Simulation summary

Task: estimate the PBEsol result for hexagonal YbAgBi in P63mc.
Answer: enthalpy of formation -0.53 eV per atom

Task: estimate the HSE06+D3 result for a free-standing 2D crystal of monoclinic PtS2Cl2 in C2/m (number of layers: 1).
Answer: conduction band minimum below the vacuum level 5.99 eV

Q: What does MACE-MPA-0 (machine-learned potential) give for cadmium substituting for tungsten in orthorhombic tungsten monophosphide (substituted fraction x = 1/16)?
A: The substitutional energy is 2.45 eV.

Task: estimate the PBEsol result for zinc substituting for indium in trigonal InAl4BAs6 in P3m1 (substituted fraction x = 1/4) (remark: doubtful: the moment doesn't fit the electron count, so bands are partly filled on this k-mesh).
Answer: calculated HOMO-LUMO gap 0.000 eV